Simulation summary

r2SCAN run on amorphous In-Ga-Zn oxide (In:Ga:Zn = 1:4:1), Ga atom (bonded to 4 O; 2.35 Å from the defect) at an O vacancy (charge +2; the missing O was bonded to 2 Ga and 1 Zn; nearest metals Zn at 2.0 Å, Ga at 2.4 Å, Ga at 3.0 Å, Zn at 3.5 Å and In at 3.6 Å) (remark: such values missed their lab check; a learned potential made the glass) finished: gallium-71 quadrupolar coupling C_Q = 34.2 MHz, electric field gradient asymmetry parameter = 0.35
r2SCAN run on amorphous InGaZnO_x (In/Ga/Zn molar ratio 3/2/1), Ga atom (bonded to 4 O; 2.96 Å from the defect) at interstitial H (charge +1; as a hydroxyl; nearest metals Zn at 2.3 Å, Ga at 2.4 Å, In at 2.6 Å, Ga at 3.0 Å and In at 3.0 Å) (remark: such values missed their lab check; a learned potential made the glass) finished: gallium-71 quadrupolar coupling C_Q = 12.5 MHz, electric field gradient asymmetry parameter = 0.81
HSE06 on r2SCAN geometries run on gallium zinc oxide (amorphous, 5 Ga per 1 Zn), Ga atom (neighbours O at 1.84, 1.86 and 1.89 Å; H at 1.58 Å; nearest metal Ga at 2.77 Å; 1.58 Å from the defect) at an O vacancy with one H 2.4 Å away (charge -1; as H on metal; the missing O was bonded to 2 Ga and 1 Zn; the metals nearest to the vacant site are Ga at 1.5 Å, Zn at 1.7 Å, Ga at 2.1 Å, Ga at 2.6 Å and Ga at 2.9 Å) (remark: such values missed their lab check; a learned potential made the glass; metals trap two of the electrons) finished: gallium-71 quadrupolar coupling C_Q = 13.5 MHz, electric field gradient asymmetry parameter = 0.41
LAK on r2SCAN geometries run on gallium zinc oxide (amorphous, 2 Ga per 1 Zn), Ga atom (with a share of the trapped electrons; neighbours O at 1.88 and 1.89 Å; nearest metal Ga at 2.59 Å; 4.17 Å from the defect) at interstitial H (charge -1; as a hydroxyl; nearest metals Ga at 2.2 Å, Ga at 2.2 Å, Zn at 2.4 Å, Ga at 2.9 Å and Ga at 3.1 Å) (remark: such values missed their lab check; a learned potential made the glass; metals trap two of the electrons) finished: gallium-71 quadrupolar coupling C_Q = 51.9 MHz, electric field gradient asymmetry parameter = 0.60
LAK on r2SCAN geometries run on amorphous In-Ga-Zn oxide (In:Ga:Zn = 3:1:1), Ga atom (bonded to 4 O; 3.12 Å from the defect) at interstitial H (charge +1; as a hydroxyl; nearest metals Zn at 2.3 Å, In at 2.6 Å, In at 2.6 Å, In at 2.6 Å and In at 3.0 Å) (remark: such values missed their lab check; a learned potential made the glass; the structure isn't a minimum in HSE06; includes a lasting rearrangement of the glass) finished: gallium-71 quadrupolar coupling C_Q = -14.0 MHz
r2SCAN run on amorphous In-Ga oxide (In:Ga = 1:5), Ga atom (bonded to 4 O; 3.16 Å from the defect) at an O vacancy (charge 0; the missing O was bonded to 2 In and 2 Ga; nearest metals Ga at 1.0 Å, Ga at 2.2 Å, In at 2.2 Å, In at 2.8 Å and Ga at 3.2 Å) (remark: such values missed their lab check; a learned potential made the glass) finished: gallium-71 quadrupolar coupling C_Q = 26.6 MHz, electric field gradient asymmetry parameter = 0.62
HSE06 on r2SCAN geometries run on indium gallium oxide (amorphous, 1 In per 2 Ga), Ga atom (bonded to 6 O; 2.57 Å from the defect) at interstitial H (charge -1; as a hydroxyl; nearest metals Ga at 2.5 Å, Ga at 2.6 Å, In at 2.9 Å, In at 3.1 Å and Ga at 3.3 Å) (remark: such values missed their lab check; a learned potential made the glass; it may ionize in a larger cell; metals trap two of the electrons, and in HSE06 such forms are almost never as stable as charge +1) finished: gallium-71 quadrupolar coupling C_Q = -12.1 MHz
HSE06 on r2SCAN geometries run on glassy Ga2O3, Ga atom (bonded to 4 O; 3.65 Å from the defect) at interstitial H (charge -1; as a hydroxyl; nearest metals Ga at 2.5 Å, Ga at 2.6 Å, Ga at 2.9 Å, Ga at 3.2 Å and Ga at 3.2 Å) (remark: such values missed their lab check; a learned potential made the glass; it may ionize in a larger cell; metals trap two of the electrons) finished: gallium-71 quadrupolar coupling C_Q = 18.3 MHz
LAK on r2SCAN geometries run on amorphous InGaZnO_x (In/Ga/Zn molar ratio 3/1/2), Ga atom (bonded to 4 O; 3.42 Å from the defect) at interstitial H (charge +1; as a hydroxyl; nearest metals Zn at 2.4 Å, Zn at 2.5 Å, Zn at 2.7 Å, Zn at 2.8 Å and Ga at 3.1 Å) (remark: such values missed their lab check; a learned potential made the glass) finished: gallium-71 quadrupolar coupling C_Q = 8.3 MHz
r2SCAN run on amorphous InGaZnO_x (In/Ga/Zn molar ratio 2/3/1), Ga atom (bonded to 4 O; to 5 O without the defect; 3.54 Å from the defect) at interstitial H (charge -1; as H on metal; nearest metals Ga at 1.5 Å, Ga at 2.4 Å, Ga at 2.8 Å, Ga at 3.1 Å and Ga at 3.3 Å) (remark: such values missed their lab check; a learned potential made the glass; usually not the lowest form at this charge; includes a lasting rearrangement of the glass) finished: gallium-71 quadrupolar coupling C_Q = 11.9 MHz, electric field gradient asymmetry parameter = 0.19
r2SCAN with semicore states run on gallium zinc oxide (amorphous, 1 Ga per 1 Zn), Ga atom (bonded to 4 O at 1.83 to 1.86 Å) (the higher in coupling of 2 such), pristine, quenched model 6 (remark: such values missed their lab check; a learned potential made the glass) finished: gallium-71 quadrupolar coupling C_Q = -9.5 MHz